Calculated properties

clean Si(001)-2×1, with its top layer of Sb, neutral Te atom on Si's site, 2.36 nm² cell
functional: r2SCAN+rVV10
⟨d(Te–host)⟩ for Te in atomic layer 2: 2.83 Å
average length of the Te–host bonds in the third atomic layer, in the trough between dimer rows: 2.70 Å
mean Te–host bond length in the fourth atomic layer (under a dimer row): 2.66 Å
mean distance from tellurium in the sixth atomic layer to its bonded host neighbours: 2.67 Å
mean Te–host bond distance at a ninth-layer site: 2.67 Å

Ge(100)-(2×1), with one H on each dimer atom, etch step (*Ge)2(*GeH)GeH + Br(g) → (*Ge)2(*GeH)Ge• + HBr(g) (Br• taking H), 1.28 nm² cell
functional: r2SCAN+rVV10
remark: the path is probably at a poor site
shift in the out-of-plane dipole per cell relative to the pre-step surface (positive toward vacuum, after reaction and loss of any volatile product): -0.02 e Å

the reaction AlH3(N(CH3)3)* → AlH3* + N(CH3)3* on Al/Sc-terminated Al3Sc(111) precovered with 2.5 (MeCp) per nm², 2.03 nm² cell
functional: rev-vdW-DF2
remark: this method missed its lab check on clean surfaces' barriers; the surface itself rearranges; the layer rearranges into a higher form than its reference, and a lower one may exist; may include a further rebuilding of the surface
ETS − E(gas-phase reactant): -0.32 eV

reaction Ni(EtCp)2* → Ni(EtCp)* + (EtCp)* on Ni/Si-terminated NiSi(111) precovered with 1.3 (EtCp) per nm², surface cell area 1.54 nm²
functional: RPBE//rev-vdW-DF2
remark: DFT didn't follow the whole path; the clean surface's cell may differ in width; the clean surface's value is doubtful
change in apparent activation energy relative to the clean surface, both measured from the gas phase: 0.58 eV

Si0.5Ge0.5(100) passivated with OH on the Si end and H on the Ge end of every dimer, switching sides from one dimer to the next in the row, surface Si atom (bonded to 3 Ge, and to O of the adsorbate; 2.7 Å below the adsorbate-free surface's top heavy atom) beside reacted N2O (split into N2 (with no bond to the surface) and O (on Si)), surface concentration Γ = 0.82 nm⁻²
functional: r2SCAN on r2SCAN+rVV10 geometries
remark: one random arrangement of the alloy; other products may be lower
ground-state Bader charge of Si: 1.18 e
Bader charge of Si with the core hole (hole charge included): 0.42 e

gaseous Nb(NtBu)Cl2, name: (tert-butylimido)dichloroniobium
functional: G0W0@ωB97X-D3(BJ)//ωB97X-D3(BJ)
remark: not checked against measurements
binding energy of occupied level 13, counted from the highest, with levels of like energy grouped: 15.8 eV
binding energy of occupied level 14, counted from the highest, with levels of like energy grouped: 18.0 eV
binding energy of occupied level 15, counted from the highest, with levels of like energy grouped: 22.7 eV
binding energy of occupied level 16, counted from the highest, with levels of like energy grouped: 23.2 eV
binding energy of occupied level 17, counted from the highest, with levels of like energy grouped: 24.2 eV
binding energy of occupied level 18, counted from the highest, with levels of like energy grouped: 27.0 eV

alpha-cristobalite SiO2 (101) surface carrying 4.9 × 10¹⁴ single silanols/cm², band of the Si-O stretch of OH bonded to Si (2 modes per cell) at the reacting site after the step Hf-O-H* + SiH(NMe2)3 → Hf-O-SiH(NMe2)2* + HNMe2 (earlier: HfCl4 binds at O-H and loses Cl as HCl, then H2O replaces the grafted group's Cl with OH, releasing HCl (three times)), cell area 1.6 nm²
functional: rev-vdW-DF2
remark: the product may have lower forms
d_avg of the bonds involved in the stretching mode: 1.627 Å

Al,P-codoped polar orthorhombic Hf0.5Zr0.5O2 (Pca2₁) with 6.25% Al and 6.25% P on the cation sites, cell and ions relaxed to zero stress, single Hf14Zr14Al2P2O64 SQS cell, single-domain state, 1 along the long axis, 3 along P measured from the fluorite phase
functional: r2SCAN+rVV10
remark: not checked against measurements
C11: 305 GPa
C22: 329 GPa
C33: 340 GPa
C23: 134 GPa
C13: 109 GPa
C12: 117 GPa

CH3CH2I* → C2H5* + I* on Rh(111) at an hfac precoverage of 1.3 nm⁻², 1.57 nm² cell, hfac: hexafluoroacetylacetonate
functional: harmonic transition-state theory on optB88-vdW//rev-vdW-DF2
remark: the same calculation in rev-vdW-DF2 missed its lab check on clean surfaces' barriers; any barrier to entering the layer is left out; further bonds break past the saddle
log10 of the reactive sticking probability at 300 °C, assuming no blocking by the layer: 0.0

cluster of 3 Pd atoms on the bare NiAl(110) surface, putative global minimum, unreacted with the surface
functional: RPBE
remark: the same calculation in r2SCAN+rVV10 missed its lab check; this method wrongly makes the bulk metal magnetic
energy per atom relative to the bulk metal: -0.15 eV

amorphous In-Ga-O with In:Ga = 2:1, O atom (neighbours Ga at 2.08 Å (which has 5 O), In at 2.17 Å (4 O), In at 2.25 Å (5 O), In at 2.32 Å (6 O); 3.05 Å from the defect) at an O vacancy (charge +2; the missing O was bonded to 3 In; nearest metals In at 2.3 Å, In at 2.6 Å, Ga at 2.9 Å, In at 3.3 Å and Ga at 3.4 Å)
functional: HSE06 on r2SCAN geometries
remark: such values missed their lab check; a learned potential made the glass
¹⁷O quadrupole coupling constant (C_Q): 5.49 MHz
asymmetry parameter η of the electric field gradient tensor: 0.77

alpha-Al2O3 (space group R-3c), Os on Al's site, charge -2, spin 1/2, about C1 symmetry, nucleus: O with 4 Al at 1.84 to 2.05 Å, 4.78 Å from the atom with the most spin
functional: HSE06 hybrid DFT
remark: this charge is never the stable one
smallest-magnitude principal value of the ¹⁷O hyperfine tensor: -9.40 MHz
¹⁷O A-tensor eigenvalue of intermediate magnitude: -9.42 MHz
¹⁷O A-tensor eigenvalue of largest magnitude: -12.9 MHz
core correction A1c to the ¹⁷O Fermi-contact hyperfine coupling: 0.67 MHz